DFT results

compound	space group	case	functional	remark	result
InAlSe2	P-1	(010) surface, 10.1 Å film	TM	doubtful: it includes the strain energy of another functional's geometry	γ_surf 0.2 J/m2
Nb4GeC2Sb	P-6m2	(11-20) surface, 4.9 Å film	hybrid DFT (HSE06)	-	E_vac − E_F 4.0 eV
TiSe	P-6m2	(11-20) surface, 6.7 Å film	DFT (PBEsol)	-	CBM depth below vacuum 3.8 eV
As1 Pd1 Rh1 (10-10) surface	#189	5.6 Å film	DFT (PBEsol)	-	E_vac − E_F 4.7 eV
SrPbCa2Zn2S6	Amm2	-	DFT (PBEsol)	doubtful: the cell and its end members may not have kept one structure	formation energy referenced to the Cmcm phases of PbCaZnS3 and SrCaZnS3 0.245 meV/atom
full-Heusler HfNi2Sn (110) surface	-	6.6 Å film	hybrid DFT (HSE06)	-	density of states N(E) averaged over approximately E_F ± 0.2 eV 0.491 states/eV per atom
Zr6PdSe2	P-62m	-	DFT (r2SCAN)	-	formation energy -0.8 eV atom⁻¹
Ru2RhCo2Al5	P1	Pt substituting for Co (14-fold site), 1 in 6	hybrid DFT (HSE06)	-	density of states N(E) averaged over approximately E_F ± 0.4 eV 0.178 states/eV per atom
SrMg2O3	Immm	(100) surface, 8.3 Å film	DFT (PBEsol)	-	CBM depth below vacuum 2.3 eV
purple plague (AuAl2)	#225	substitutional Hf impurity at the Au site, 1 in 16	r2SCAN+SOC	doubtful	density of states N(E) averaged over approximately E_F ± 0.4 eV 0.288 states/eV per atom
Ge1 La1 N1 Pd1	#129	-	DFT (PBEsol)	-	compression modulus 132 GPa
Cd3ZnSTe2Se	Pm	-	DFT (PBEsol)	-	D_calc 5.571 g/cm^3; mean nearest-neighbor separation 2.582 Å; unit cell dimension a 7.500 Å; cell parameter along the b axis 4.285 Å; c lattice constant 7.554 Å; β (conventional cell) 109.3 deg
Cu2Al	-	(001) film, about 8 Å thick ({0001} on the underlying hexagonal axes), with Sn for the outermost Al	TM	-	E_vac − E_F 4.2 eV
Ca3 Pd2 (101) surface	#127	14.5 Å film	hybrid DFT (HSE06)	-	density of states N(E) averaged over approximately E_F ± 0.2 eV 0.445 states/eV per atom
full-Heusler MnCo2Al	-	-	PBEsol+DMFT	-	largest screened d-shell local moment in the paramagnetic phase 3.236 Bohr magnetons; maximum equal-time d-shell moment 3.460 Bohr magnetons
Ag6 Al1	#148	-	DFT (PBEsol)	-	volume per atom 16 Å3/atom